Q: What does RPBE give for PH3 on the bare IrO2(110) surface (not dissociated, surface concentration 0.83E14 cm-2) (remark: the thin slab distorts; at best metastable, as a reacted form is lower in r2SCAN+rVV10)?
A: The minimum P-Ir distance between adsorbate P and surface Ir is 2.28 angstrom.